First-principles data

compound & symmetry & case & theory & remark & result \\
\hline
V$_{2}$CSn & R-3m, #166 & - & HSE06 & - & lowest optical phonon at the zone centre (negative if imaginary) 95.28 cm⁻¹ \\
zirconium titanium oxide (Zr$_{5}$TiO$_{6}$) & P-6, #174 & - & r2SCAN & - & density 6.681 g/cm³; mean distance to the nearest neighbour 2.167 Å; lattice constant a 5.237 Å; lattice constant c 6.279 Å; mean distance from Ti to its 3 nearest neighbours 2.194 Å; mean distance from Zr to its 3 nearest neighbours 2.201 Å \\
HfSeTe & P3m1, #156 & - & LDA & - & volume 25.4 Å³ per atom \\
PtF2Br2 & Cmmm & - & rVV10 & - & energy of formation -1.04 eV per atom \\
Sr3In2As4 & C2/m & - & HSE06 & - & mean distance from Sr to its 5 nearest neighbours 3.165 Å \\
ZnCdGeSe$_{4}$ & I-4, #82 & - & PET-MAD-S 1.6 (machine-learned potential) & - & bulk modulus 35 GPa \\
PbSi$_{3}$C$_{3}$Sn & Pm, #6 & +1% biaxial strain in the (001) plane & r2SCAN & without LO-TO splitting & top optical phonon 858 cm⁻¹ \\
Ca$_{2}$Zn$_{2}$SiAs & P-6m2, #187 & - & r2SCAN & - & volume 21.4 Å³ per atom \\
Y$_{2}$CN$_{2}$O$_{2}$ & P6$_{3}$/mmc, #194 & +2.25% uniaxial strain along [0001], other dimensions held & r2SCAN & without LO-TO splitting & top optical phonon 2204 cm⁻¹ \\
Ca-Mg-In compound Ca$_{3}$Mg$_{3}$In$_{2}$ & P-62m, #189 & - & r²SCAN+D3(BJ) & doubtful: it includes the strain energy of another functional's geometry & energy of formation -0.26 eV per atom \\
Sc$_{2}$GeTe & R-3m, #166 & - & HSE06 & doubtful: it includes the strain energy of another functional's geometry & energy of formation -1.19 eV per atom \\
Hf2TiN2 & R-3m & - & r2SCAN & - & resistivity times mean free path, ρλ (along c) 18.56 10⁻¹⁶ Ω m² \\
ordered Sc$_{0.2}$In$_{0.8}$N & I-4m2, #119 & - & r2SCAN & - & density 6.208 g/cm³; mean distance to the nearest neighbour 2.145 Å; lattice constant a 3.526 Å; lattice constant c 24.71 Å; mean distance from the In site to its 4 nearest neighbours 2.166 Å \\
Li-Rh-Ni-In compound LiRhNiIn & F-43m, #216 & - & r²SCAN+rVV10 & - & density of states within about 0.2 eV of the Fermi level 0.382 states/eV per atom; mean Fermi velocity 5.546 10⁵ m/s \\
titanium orthosilicate & I-4, #82 & -1% biaxial strain in the (001) plane & PBEsol & without LO-TO splitting & top optical phonon 1078 cm⁻¹ \\
WNbC2 & Pmm2 & - & optB86b-vdW & - & density of states within about 0.2 eV of the Fermi level 0.640 states/eV per atom; mean Fermi velocity 3.587 10⁵ m/s \\